Relaxed structures from a DFT study of PH3 adsorbed on GaAs(110), with one OH on each top Ga and one H on each top As

They can include metastable forms and reference structures, such as a clean host or a free molecule. Learned potentials proposed many of the starting structures, and made any amorphous part.

A slab (As30Ga30H27O12P), relaxed in r2SCAN+rVV10 with the first 42 atoms held:
100
Lattice="11.9803 0 0 0 11.2952 0 0 0 29" pbc="T T F"
H 0.693 4.458 5.005
H 4.683 4.457 5.003
H 8.671 4.458 5
H 0.688 10.106 5.002
H 4.677 10.106 5
H 8.676 10.107 5.001
O 3.862 4.509 5.504
O 7.853 4.507 5.505
O 11.853 4.505 5.507
O 3.858 10.156 5.505
O 7.857 10.155 5.505
O 11.848 10.156 5.504
H 2.028 2.266 5.864
H 6.022 2.264 5.863
H 10.014 2.266 5.864
H 2.027 7.912 5.863
H 6.022 7.912 5.863
H 10.016 7.911 5.863
Ga 0.007 5.607 6.942
Ga 4 5.609 6.94
Ga 7.993 5.608 6.941
Ga 0.006 11.257 6.94
Ga 3.999 11.257 6.94
Ga 7.994 11.256 6.94
As 2.003 1.36 7.065
As 5.997 1.359 7.064
As 9.991 1.36 7.066
As 2.004 7.007 7.065
As 5.997 7.007 7.065
As 9.991 7.006 7.065
Ga 1.995 2.848 9.015
Ga 5.989 2.847 9.014
Ga 9.982 2.848 9.015
As 0 4.254 8.992
As 3.993 4.253 8.988
As 7.986 4.253 8.988
Ga 1.995 8.495 9.015
Ga 5.989 8.495 9.014
Ga 9.983 8.493 9.014
As -0.001 9.901 8.988
As 3.993 9.901 8.988
As 7.987 9.9 8.988
Ga -0.001 0.002 10.994
Ga 3.992 0.005 10.988
Ga 7.985 0.001 10.993
As 1.995 1.418 10.995
As 5.99 1.415 10.997
As 9.982 1.418 10.989
Ga 3.997 5.638 11.001
Ga 0.004 5.659 10.988
Ga 7.977 5.65 10.992
As 2.003 7.062 10.992
As 5.986 7.066 10.994
As 9.98 7.062 10.994
Ga 9.985 2.886 12.939
Ga 1.993 2.842 12.98
Ga 5.994 2.813 13.003
As 4.001 4.236 13.01
As 0.01 4.268 12.99
As 7.971 4.256 12.998
Ga 1.995 8.492 12.969
Ga 5.988 8.496 12.973
Ga 9.981 8.493 12.973
As 3.99 9.896 12.982
As 7.987 9.902 13
As 11.979 9.9 13.001
As 2.002 1.347 14.926
As 9.992 1.42 14.876
As 2.005 7.007 14.919
As 5.993 7.016 14.927
As 9.986 7.002 14.922
As 5.999 1.303 14.962
Ga 0.004 5.612 15.045
Ga 4.002 5.608 15.046
Ga 7.984 5.612 15.048
Ga 3.982 11.205 15.047
Ga 8.047 11.258 15.049
Ga 11.952 11.287 15.032
H 2.027 2.252 16.128
H 10.023 2.307 16.091
H 2.05 7.918 16.117
H 5.994 7.926 16.127
H 10.001 7.906 16.124
H 6.012 2.226 16.151
O 3.799 10.01 16.393
O 3.874 4.516 16.491
O 7.837 4.514 16.487
O 11.856 4.518 16.487
O 8.21 10.175 16.498
O 11.641 10.241 16.488
H 9.134 10.148 16.782
H 0.712 4.439 16.959
H 8.664 4.443 16.975
H 4.702 4.468 16.981
H 0.465 9.996 16.957
H 4.426 10.187 17.113
H 7.136 0.576 18.607
P 6.216 10.806 18.73
H 7.173 9.86 19.155
H 5.806 11.163 20.042

A slab (As30Ga30H27O12P), relaxed in r2SCAN+rVV10 with the first 42 atoms held:
100
Lattice="11.9803 0 0 0 11.2952 0 0 0 29" pbc="T T F"
H 0.693 4.458 5.005
H 4.683 4.457 5.003
H 8.671 4.458 5
H 0.688 10.106 5.002
H 4.677 10.106 5
H 8.676 10.107 5.001
O 3.862 4.509 5.504
O 7.853 4.507 5.505
O 11.853 4.505 5.507
O 3.858 10.156 5.505
O 7.857 10.155 5.505
O 11.848 10.156 5.504
H 2.028 2.266 5.864
H 6.022 2.264 5.863
H 10.014 2.266 5.864
H 2.027 7.912 5.863
H 6.022 7.912 5.863
H 10.016 7.911 5.863
Ga 0.007 5.607 6.942
Ga 4 5.609 6.94
Ga 7.993 5.608 6.941
Ga 0.006 11.257 6.94
Ga 3.999 11.257 6.94
Ga 7.994 11.256 6.94
As 2.003 1.36 7.065
As 5.997 1.359 7.064
As 9.991 1.36 7.066
As 2.004 7.007 7.065
As 5.997 7.007 7.065
As 9.991 7.006 7.065
Ga 1.995 2.848 9.015
Ga 5.989 2.847 9.014
Ga 9.982 2.848 9.015
As 0 4.254 8.992
As 3.993 4.253 8.988
As 7.986 4.253 8.988
Ga 1.995 8.495 9.015
Ga 5.989 8.495 9.014
Ga 9.983 8.493 9.014
As -0.001 9.901 8.988
As 3.993 9.901 8.988
As 7.987 9.9 8.988
Ga 3.991 0.002 10.993
Ga 7.986 0.002 10.994
Ga 11.978 0.005 10.988
As 1.996 1.416 10.998
As 5.989 1.418 10.988
As 9.982 1.418 10.995
Ga 0.004 5.639 11.005
Ga 3.984 5.651 10.992
Ga 7.99 5.658 10.985
As 1.993 7.066 10.994
As 5.986 7.062 10.993
As 9.989 7.062 10.992
Ga 5.99 2.888 12.937
Ga 2 2.813 13.004
Ga 9.979 2.842 12.98
As 0.007 4.235 13.012
As 3.977 4.257 12.998
As 7.996 4.268 12.988
Ga 1.995 8.496 12.973
Ga 5.987 8.494 12.972
Ga 9.981 8.492 12.969
As 3.993 9.903 13
As 7.985 9.901 13.001
As 11.976 9.896 12.982
As 9.988 1.346 14.927
As 5.996 1.422 14.874
As 1.999 7.017 14.927
As 5.992 7.004 14.92
As 9.991 7.006 14.92
As 2.005 1.303 14.962
Ga 0.008 5.609 15.048
Ga 3.991 5.612 15.048
Ga 7.99 5.612 15.043
Ga 11.968 11.205 15.048
Ga 4.053 11.259 15.049
Ga 7.955 11.288 15.032
H 6.029 2.31 16.089
H 10.013 2.252 16.129
H 2.001 7.927 16.127
H 6.008 7.908 16.122
H 10.035 7.917 16.118
H 2.017 2.227 16.151
O 11.786 10.011 16.394
O 3.849 4.516 16.488
O 7.854 4.518 16.484
O 11.86 4.519 16.494
O 4.216 10.178 16.499
O 7.633 10.246 16.489
H 5.141 10.144 16.78
H 4.679 4.441 16.97
H 8.688 4.437 16.959
H 0.708 4.469 16.982
H 8.435 9.992 16.958
H 0.434 10.185 17.113
H 3.145 0.527 18.671
P 2.218 10.758 18.747
H 3.169 9.789 19.134
H 1.805 11.063 20.071

A slab (As30Ga30H27O12P), relaxed in r2SCAN+rVV10 with the first 42 atoms held:
100
Lattice="11.9803 0 0 0 11.2952 0 0 0 29" pbc="T T F"
H 0.693 4.458 5.005
H 4.683 4.457 5.003
H 8.671 4.458 5
H 0.688 10.106 5.002
H 4.677 10.106 5
H 8.676 10.107 5.001
O 3.862 4.509 5.504
O 7.853 4.507 5.505
O 11.853 4.505 5.507
O 3.858 10.156 5.505
O 7.857 10.155 5.505
O 11.848 10.156 5.504
H 2.028 2.266 5.864
H 6.022 2.264 5.863
H 10.014 2.266 5.864
H 2.027 7.912 5.863
H 6.022 7.912 5.863
H 10.016 7.911 5.863
Ga 0.007 5.607 6.942
Ga 4 5.609 6.94
Ga 7.993 5.608 6.941
Ga 0.006 11.257 6.94
Ga 3.999 11.257 6.94
Ga 7.994 11.256 6.94
As 2.003 1.36 7.065
As 5.997 1.359 7.064
As 9.991 1.36 7.066
As 2.004 7.007 7.065
As 5.997 7.007 7.065
As 9.991 7.006 7.065
Ga 1.995 2.848 9.015
Ga 5.989 2.847 9.014
Ga 9.982 2.848 9.015
As 0 4.254 8.992
As 3.993 4.253 8.988
As 7.986 4.253 8.988
Ga 1.995 8.495 9.015
Ga 5.989 8.495 9.014
Ga 9.983 8.493 9.014
As -0.001 9.901 8.988
As 3.993 9.901 8.988
As 7.987 9.9 8.988
Ga 3.992 0.002 10.993
Ga 7.987 0.001 10.994
Ga 11.978 0.005 10.988
As 1.997 1.415 10.998
As 5.99 1.418 10.988
As 9.982 1.418 10.995
Ga 0.004 5.639 11.005
Ga 3.984 5.651 10.992
Ga 7.991 5.658 10.986
As 1.993 7.066 10.994
As 5.987 7.062 10.993
As 9.989 7.062 10.992
Ga 5.992 2.888 12.936
Ga 2.001 2.812 13.004
Ga 9.98 2.841 12.981
As 0.008 4.235 13.012
As 3.977 4.257 12.998
As 7.998 4.268 12.988
Ga 1.995 8.496 12.974
Ga 5.987 8.493 12.973
Ga 9.981 8.492 12.969
As 3.994 9.902 13
As 7.985 9.9 13.001
As 11.977 9.896 12.983
As 9.989 1.344 14.928
As 5.998 1.423 14.873
As 2 7.016 14.927
As 5.993 7.002 14.921
As 9.993 7.006 14.92
As 2.007 1.302 14.962
Ga 0.009 5.608 15.048
Ga 3.992 5.611 15.047
Ga 7.991 5.612 15.044
Ga 11.97 11.204 15.048
Ga 4.056 11.258 15.048
Ga 7.954 11.287 15.032
H 6.03 2.311 16.088
H 10.014 2.25 16.13
H 2.002 7.925 16.127
H 6.008 7.906 16.123
H 10.037 7.916 16.118
H 2.019 2.225 16.151
O 11.794 10.011 16.395
O 3.846 4.514 16.487
O 7.859 4.515 16.484
O 11.864 4.517 16.493
O 4.228 10.174 16.495
O 7.628 10.245 16.488
H 5.154 10.147 16.773
H 4.673 4.442 16.974
H 8.694 4.436 16.959
H 0.713 4.466 16.98
H 8.427 9.987 16.958
H 0.442 10.188 17.113
H 3.173 0.552 18.62
P 2.237 10.793 18.73
H 3.18 9.829 19.148
H 1.829 11.143 20.045

A slab (As30Ga30H27O12P), relaxed in r2SCAN+rVV10 with the first 42 atoms held:
100
Lattice="11.9803 0 0 0 11.2952 0 0 0 29" pbc="T T F"
H 0.693 4.458 5.005
H 4.683 4.457 5.003
H 8.671 4.458 5
H 0.688 10.106 5.002
H 4.677 10.106 5
H 8.676 10.107 5.001
O 3.862 4.509 5.504
O 7.853 4.507 5.505
O 11.853 4.505 5.507
O 3.858 10.156 5.505
O 7.857 10.155 5.505
O 11.848 10.156 5.504
H 2.028 2.266 5.864
H 6.022 2.264 5.863
H 10.014 2.266 5.864
H 2.027 7.912 5.863
H 6.022 7.912 5.863
H 10.016 7.911 5.863
Ga 0.007 5.607 6.942
Ga 4 5.609 6.94
Ga 7.993 5.608 6.941
Ga 0.006 11.257 6.94
Ga 3.999 11.257 6.94
Ga 7.994 11.256 6.94
As 2.003 1.36 7.065
As 5.997 1.359 7.064
As 9.991 1.36 7.066
As 2.004 7.007 7.065
As 5.997 7.007 7.065
As 9.991 7.006 7.065
Ga 1.995 2.848 9.015
Ga 5.989 2.847 9.014
Ga 9.982 2.848 9.015
As 0 4.254 8.992
As 3.993 4.253 8.988
As 7.986 4.253 8.988
Ga 1.995 8.495 9.015
Ga 5.989 8.495 9.014
Ga 9.983 8.493 9.014
As -0.001 9.901 8.988
As 3.993 9.901 8.988
As 7.987 9.9 8.988
Ga 0 0.003 10.994
Ga 3.991 0.005 10.988
Ga 7.985 0.002 10.992
As 1.995 1.419 10.995
As 5.99 1.416 10.999
As 9.983 1.419 10.989
Ga 3.998 5.637 11.002
Ga 7.976 5.65 10.993
Ga 0.004 5.66 10.988
As 2.003 7.062 10.992
As 5.986 7.066 10.993
As 9.98 7.061 10.993
Ga 9.985 2.89 12.936
Ga 1.992 2.843 12.98
Ga 5.993 2.81 13.009
As 4.002 4.235 13.012
As 0.011 4.271 12.989
As 7.969 4.257 13
Ga 1.996 8.492 12.971
Ga 5.987 8.499 12.971
Ga 9.981 8.493 12.971
As -0.001 9.9 13
As 3.99 9.899 12.983
As 7.988 9.902 12.996
As 1.999 1.349 14.927
As 9.992 1.424 14.872
As 2.005 7.007 14.923
As 5.992 7.019 14.925
As 9.986 7.005 14.921
As 6 1.294 14.97
Ga 0.003 5.614 15.045
Ga 4.002 5.609 15.048
Ga 7.984 5.616 15.048
Ga 8.054 11.255 15.045
Ga 11.949 11.287 15.03
Ga 3.975 11.206 15.052
H 2.023 2.253 16.129
H 10.025 2.309 16.088
H 2.052 7.918 16.12
H 5.995 7.927 16.126
H 10 7.91 16.122
H 6.016 2.213 16.162
O 3.754 10.021 16.4
O 3.884 4.522 16.496
O 7.827 4.526 16.492
O 11.846 4.515 16.483
O 8.24 10.165 16.486
O 11.628 10.243 16.486
H 9.165 10.152 16.769
H 0.696 4.438 16.964
H 8.658 4.431 16.969
H 4.721 4.461 16.97
H 0.45 9.998 16.958
H 4.427 10.118 17.092
P 6.227 10.339 18.761
H 7.179 0.079 18.893
H 7.149 9.289 18.963
H 5.803 10.394 20.115

A slab (As30Ga30H27O12P), relaxed in r2SCAN+rVV10 with the first 42 atoms held:
100
Lattice="11.9803 0 0 0 11.2952 0 0 0 29" pbc="T T F"
H 0.693 4.458 5.005
H 4.683 4.457 5.003
H 8.671 4.458 5
H 0.688 10.106 5.002
H 4.677 10.106 5
H 8.676 10.107 5.001
O 3.862 4.509 5.504
O 7.853 4.507 5.505
O 11.853 4.505 5.507
O 3.858 10.156 5.505
O 7.857 10.155 5.505
O 11.848 10.156 5.504
H 2.028 2.266 5.864
H 6.022 2.264 5.863
H 10.014 2.266 5.864
H 2.027 7.912 5.863
H 6.022 7.912 5.863
H 10.016 7.911 5.863
Ga 0.007 5.607 6.942
Ga 4 5.609 6.94
Ga 7.993 5.608 6.941
Ga 0.006 11.257 6.94
Ga 3.999 11.257 6.94
Ga 7.994 11.256 6.94
As 2.003 1.36 7.065
As 5.997 1.359 7.064
As 9.991 1.36 7.066
As 2.004 7.007 7.065
As 5.997 7.007 7.065
As 9.991 7.006 7.065
Ga 1.995 2.848 9.015
Ga 5.989 2.847 9.014
Ga 9.982 2.848 9.015
As 0 4.254 8.992
As 3.993 4.253 8.988
As 7.986 4.253 8.988
Ga 1.995 8.495 9.015
Ga 5.989 8.495 9.014
Ga 9.983 8.493 9.014
As -0.001 9.901 8.988
As 3.993 9.901 8.988
As 7.987 9.9 8.988
Ga 7.982 0.015 10.982
As 2.019 1.39 10.974
As 5.964 1.39 10.977
As 9.989 1.4 10.982
Ga 0.001 5.668 10.988
Ga 3.991 5.671 10.969
Ga 7.983 5.664 10.987
As 2.002 7.081 11.008
As 5.984 7.083 10.997
As 9.98 7.074 10.996
Ga 0.014 11.292 10.997
Ga 3.986 11.208 11.073
Ga 2.008 2.835 12.922
Ga 5.976 2.85 12.917
Ga 5.877 8.609 12.914
Ga 9.976 2.807 12.965
As 7.993 4.235 12.973
As 11.97 4.215 12.955
As 3.988 4.259 12.962
Ga 2.128 8.536 12.983
Ga 9.976 8.515 12.967
As 0.042 9.852 12.985
As 7.961 9.902 12.975
As 3.987 10.088 13.242
As 5.991 7.052 14.807
As 9.976 1.289 14.912
As 2.012 6.93 14.91
As 9.99 6.983 14.892
As 1.887 1.562 15.013
As 6.063 1.601 15.021
Ga 11.977 5.547 14.982
Ga 4.06 5.582 15.024
Ga 7.949 5.632 14.982
Ga 0.05 11.205 14.991
Ga 7.889 11.259 15.004
H 1.274 2.636 15.889
H 6.677 2.674 15.894
H 10.021 2.211 16.106
H 6.044 7.86 16.078
H 10.043 7.853 16.124
Ga 3.968 1.274 16.237
H 1.915 7.78 16.154
O 11.828 4.412 16.405
O 0.135 10.052 16.405
O 4.306 4.508 16.487
O 7.626 4.691 16.515
H 3.486 9.232 16.485
O 7.65 10.23 16.496
H 5.241 4.543 16.736
H 8.391 9.637 16.656
H 8.424 4.364 16.942
H 5.543 9.854 16.998
P 4.202 10.296 17.055
H 0.28 4.744 17.198
H 0.014 10.501 17.247
H 3.91 2.989 17.721
O 3.905 2.03 17.867
H 3.894 10.151 18.421
